DFT results

RPBE//rev-vdW-DF2 predicts that O2 adsorbed on Ru(0001) precovered with 2.9 tmm per nm² (1.02 nm² cell, tmm: trimethylenemethane) (remark: the same calculation in rev-vdW-DF2 missed its lab check on clean surfaces; an adsorbed state may be short-lived) has a binding energy to the surface (negative if bound) of -1.03 eV.